Calculated properties

[vdW-DF2] CoNi3 in P4/mmm, tetragonal, (110) surface, 3.5-Å-thick slab: work function φ = 4.64 eV
[r2SCAN] Ag8Rh in I4/mmm, tetragonal, (001) surface, 8.1-Å-thick slab (remark: doubtful): electronic DOS in a window of about ±0.2 eV centered on the Fermi energy = 0.293 states/eV per atom
[AM05] Ag2CaMg5 in Immm, orthorhombic, (100) surface, 7.2-Å-thick slab (remark: doubtful: it includes the strain energy of another functional's geometry): γ_surf = 0.92 J/m^2
[PBEsol] Al2CaZn2, slab cut parallel to the (100) plane, around 8 angstroms thick, outermost aluminum swapped out for germanium: ⟨dNN⟩ = 2.649 Å, vertical distance between the top and bottom atoms = 6.402 Å, nearest-neighbor distance between a substituted site and the rest of the film = 2.572 Å